Calculated properties

formula; space group; system; method; remark; result
amorphous InGaZnO4 with 6.9 OH per nm²; -; "band of the symmetric N-C stretch of CH2 bonded to C and N (mixed with the N-Si stretch of SiH2 bonded to N and O; rock of CH3 bonded to C; the lower in wavenumber of 2 such; one mode per cell) at the reacting site before the step O-SiH2(NEt2)* + H2O → O-SiH2(OH)* + HNEt2 (earlier: SiH2(NEt2)2 binds at O-H and loses NEt2 as HNEt2), 1.2 nm² cell"; GGA-PBEsol; "not checked against measurements; one small patch, and a learned potential made the glass"; IIR per cell (E ⊥ surface) 0.0 km/mol
amorphous indium zinc oxide with an atomic In:Zn ratio of 1:3; -; "O atom (bonded to 1 In and 3 Zn; 3.12 Å from the defect) at interstitial H (charge +1; as a hydroxyl; nearest metals Zn at 2.2 Å, Zn at 2.5 Å, In at 2.7 Å, In at 2.8 Å and Zn at 2.8 Å)"; r²SCAN; "not checked against measurements; a learned potential made the glass; without the cell's charged background, about 0.2 eV higher per unit of positive charge; with the core hole its sign may differ"; "initial-state contribution to the O 1s binding energy shift from the average over O atoms in the defect-free film 0.65 eV; defect-induced initial-state shift in the O 1s binding energy of the same atom 0.17 eV"
β-Si3N4(0001) with F and NH coverages of 6.0 and 6.0 nm⁻², respectively; -; ligand transfer F* + GeCl4 → Cl* + GeFCl3, which hands Cl to a top Si atom (originally bonded to 3 N and 1 F), 1.50 nm² cell; r²SCAN+rVV10; not checked against measurements; "initial-state adsorption energy E_ads (negative values indicate binding) -0.41 eV; reaction energy ΔE = E(separated products) − E(separated reactants) 0.73 eV; energy of the adsorbed products relative to the separated reactants, before desorption 0.23 eV; reaction energy of the product desorption step 0.50 eV"
interstitial Mo in amorphous Y2Si2O7; -; charge +2, mean over cells' lowest sites; r²SCAN; "this method missed its lab check; a learned potential made the glass"; separation of the molybdenum atom from its closest neighbor 2.05 Å
β-Ga2O3; -; zirconium-vacancy pair (ZrGa–VGa), on the Ga site with 4 O neighbours at a mean 1.84 Å and the Ga site with 4 O neighbours at a mean 1.84 Å, net spin 2 μB at charge 0 and 1 μB at charge -1; r²SCAN; "it has rearranged away from the named sites; one charge is never the lowest (negative U); this method missed its lab check"; "ε(0/-) − Ev 1.02 eV; Ec − ε(0/-) 2.00 eV"
InAl3As4; P-43m; Rh on In's site, an ordered alloy; DD-RSH-CAM; -; "ZPL energy for electron capture by the 0 charge state 1.45 eV; relaxation energy for electron capture in charge state 0 0.25 eV; average phonon energy for electron capture in charge state 0 27 meV; lower bound on the Huang–Rhys factor S for electron capture in charge state 0 9.5; classical barrier for nonradiative electron capture in the 0 charge state 1.40 eV; PL peak position for radiative electron capture by the 0 charge state 1.19 eV"
amorphous In-Ga oxide (In:Ga = 1:5); -; "O atom (bonded to 3 Ga; to 1 In and 2 Ga without the defect; 2.49 Å from the defect) at an O vacancy with two H 3.9 and 4.1 Å away (charge 0; as two H on metals; the missing O was bonded to 3 Ga; the metals nearest to the vacant site are Ga at 2.1 Å, Ga at 2.1 Å, Ga at 2.8 Å, Ga at 2.9 Å and Ga at 2.9 Å)"; r²SCAN; "not checked against measurements; a learned potential made the glass; includes a lasting rearrangement of the glass; with the core hole its sign may differ"; "initial-state contribution to the O 1s binding energy shift from the average over O atoms in the defect-free film 0.62 eV; defect-induced initial-state shift in the O 1s binding energy of the same atom 0.37 eV"
a-InGaZnO (In:Ga:Zn = 1:1:2); -; O atom (bonded to 3 In at 2.02 to 2.15 Å), defect-free, quenched sample 7; r²SCAN with semicore states; "such values missed their lab check; a learned potential made the glass"; C_Q(¹⁷O) 4.50 MHz
SiHI2 adsorbed on Si-terminated Mo3Si(110) precovered with 8.9 Si per nm²; -; 1.35 nm² cell; optB88-vdW//rev-vdW-DF2; "the same calculation in rev-vdW-DF2 missed its lab check on clean surfaces; an adsorbed state may be short-lived"; "E_form (ref. HI(g), SiH4(g), H2(g)) -2.47 eV; ΔE_ads relative to the clean surface (positive = weaker adsorption) 0.86 eV"
α-quartz SiO2; #154; carbon-copper pair (C_O–Cu_i), net spin 2 μB at charge +1 and 1 μB at charge 0; HSE06; "the spin is unsure; such energies were too low in their lab check"; "vertical transition energy for radiative electron capture, initial charge state +1 3.30 eV; vertical photoionization energy for electron emission from charge state 0 5.75 eV; vertical emission energy for radiative capture of a hole by the defect in charge state 0 2.07 eV; vertical photoionisation energy for hole release from charge state +1 4.52 eV"
4H-SiC; -; boron-phosphorus pair (BC–PSi), 4H polytype, charge +1, spin 1/2, on the quasi-cubic site of C and the quasi-cubic site of Si, about C1 symmetry, nucleus: Si with 3 C at 1.87 to 1.90 Å and 1 B at 2.02 Å, 2.02 Å from the atom with the most spin; r²SCAN on HSE06 geometries; the isotropic part lacks core polarization; "isotropic ²⁹Si hyperfine parameter A_iso -4.08 MHz; A_dip(²⁹Si) (A∥ = A_iso + 2A_dip) -12.8 MHz"
N2 adsorbed on the Rh(111) surface with 1.9 preadsorbed acetylacetonate ligands per nm²; -; 1.57 nm² cell, acac: acetylacetonate; RPBE//rev-vdW-DF2; the same calculation in rev-vdW-DF2 missed its lab check on clean surfaces; binding energy to the surface (negative if bound) -0.09 eV
zinc-blende Ge0.5Si0.5; -; sodium at the germanium position (NaGe); DD-RSH-CAM; -; maximum stable charge state 1 e
(001)-oriented polar orthorhombic Hf0.5Zr0.5O2 (space group Pca2_1) between short-circuited (110)-oriented molybdenum electrodes; -; 8 cation planes thick, ordered alloy, bcc Mo strained to fit the film, abrupt single-domain model, polarization counted from cubic fluorite, with Ta in place of the metal of the electrode's first plane at its top interface, at the bottom electrode; LDA on r²SCAN+rVV10 geometries; "the same calculation in r2SCAN+rVV10 missed its lab check; includes any change in the interface's bonding"; change in the interfacial barrier EC − EF on ferroelectric switching (P away from minus toward the electrode) 0.05 eV
the product complex of the gas-phase protolysis Nb(CH3O)5 + HCl → Nb(CH3O)4Cl + CH3OH; -; singlet; PW6B95-D3(BJ)//ωB97X-D3(BJ); not checked against measurements; ΔH_298 with respect to the isolated reactants -97.5 kJ mol⁻¹
monoclinic HfO2; #14; nitrogen at the oxygen position (NO), threefold O site, charge +4, 1 unpaired electron, N relaxed off the site, like an interstitial beside a vacancy, no free-carrier scattering, averaged over directions; PBEsol (partly with r²SCAN force constants) + T-matrix and Boltzmann transport; "the same calculation in r2SCAN missed its lab check on dopants that give free carriers; the defect's scattering is probably a little low; leaves out scattering by the defect's spin or reorientation; the host's anharmonic force constants fit less well than usual"; "concentration of defects at which the phonon thermal conductivity at 300 K falls by 10% 2.5e+19 cm⁻³; concentration of defects at which the phonon thermal conductivity at 300 K falls by 50% 3.7e+20 cm⁻³"
hydroxylated α-Al2O3(0001), with 15.3 bridging OH per nm²; -; "Hf atom (in a molecule with no bond to the surface; bonded to 4 N) of intact adsorbed Hf(NEtMe)4, coverage 0.73 per nm²"; r²SCAN on r²SCAN+rVV10 geometries; -; "ground-state QTAIM charge of Hf 2.33 e; net Bader charge of the core-ionized hafnium atom, core-hole charge included 2.31 e; number of electrons gained by the adsorbate on core-hole formation from Bader analysis, which overestimates the charge transfer 0.08"
a-InGaZnO (In:Ga:Zn = 5:1:6); -; "O atom (bonded to 3 In and 1 Zn; 3.68 Å from the defect) at an O vacancy (charge 0; the missing O was bonded to 3 In; nearest metals In at 1.5 Å, In at 2.2 Å, In at 2.6 Å, In at 3.5 Å and Zn at 3.5 Å)"; LAK on r²SCAN geometries; "such values missed their lab check; a learned potential made the glass; includes a lasting rearrangement of the glass"; C_Q(¹⁷O) 3.14 MHz
InP; -; beryllium-phosphorus pair (BeIn–PIn), in its lowest form at each charge; HSE06; -; "relaxation volume of the defect with charge -1, electron chemical potential at the VBM -33.5 Å³; Ω_rel for q = -1 with EF at the conduction-band minimum -47.7 Å³; min. slope of formation energy vs. (001) biaxial tensile strain across orientational variants of the defect, q = -1, EF = VBM 101 meV/%; biaxial strain coefficient of the defect formation energy ((001) plane, tensile positive), highest value over all orientations, charge state -1, Fermi energy at the valence-band edge 151 meV/%; strain derivative of the defect formation energy for uniaxial stress along [110] (tensile strain positive), charge state -1, EF at the VBM, minimum over defect orientations -22 meV/%; formation energy change per unit tensile strain under [110] uniaxial stress, highest value over orientations, q = -1, EF at the valence band maximum 124 meV/%"
cubic Y2O3; -; aluminum at the yttrium position (AlY), charge +2, spin 1, on the Y site with 6 O at a mean 2.28 Å, about C2 symmetry, nucleus: O with 1 Al at 1.85 Å and 3 Y at 2.43 to 2.66 Å, 2.81 Å from the atom with the most spin, mean of 2 alike; HSE06; -; "isotropic ¹⁷O hyperfine constant A_iso -5.57 MHz; anisotropic ¹⁷O hyperfine coupling constant b (A∥ = a + 2b) -4.66 MHz; nuclear quadrupole coupling constant of ¹⁷O -2.09 MHz; asymmetry parameter of the electric-field-gradient (EFG) tensor 0.30; site spin magnetisation (Voronoi-cell integration) 0.096 electrons; net s-electron spin within the atom's projector augmented-wave sphere 0.002 electrons"
C dangling bond (backed by three C, a C on a Si site of the top layer) with As in place of the C near the interface of SiO2 on the polar faces of 4H-SiC (model 4); -; 1.1 Å into the 4H-SiC from interface 1, the Si face, (0001), of 4H-SiC against SiO2; HSE06; "one site in one model; not checked against measurements"; passivation reaction energy (negative if exothermic) exchanging atoms with grey As and graphite (Fermi level at mid-gap of 4H-SiC) -2.45 eV
VN; P-6m2; dissolved Os, rich limits set by the pure elements or spontaneous vacancies, ignoring other compounds; PBEsol on r²SCAN geometries; the same calculation in r2SCAN missed its lab check; "activation energy for V-vacancy-mediated diffusion at equilibrium under V-rich conditions, referenced to the most stable site 7.34 eV; equilibrium activation energy Q for diffusion via V vacancies in the N-rich limit, measured from its lowest-energy site 4.58 eV"
[Y(C3H2O4)2(H2O)5]⁻ dissolved in water; -; "square antiprismatic, singlet, ligand bound by 3 carboxyl O; ligand, in any protonation state: malonate"; ωB97M-V/SMD//B3LYP-D4 with no outer waters; -; "ε_HOMO -9.725 eV; LUMO energy level (E_LUMO, potentially a diffuse state) 0.593 eV; continuum solvation free energy ΔG_solv -473.6 kJ mol⁻¹; μ about the COM 21.19 D"
aqueous Si-O scission with H3PO4 as the etching species (Si(OH)2F-OSi(OH)3 cluster for SiO2); -; 4 further explicit waters, etchant at 1 mol/L, associative path; r²SCAN-D4/SMD//B3LYP-D4; this method missed its lab check; relative free energy of the product complex (PC) at 25 °C, with the sum of the isolated reactants set to zero 20.5 kJ mol⁻¹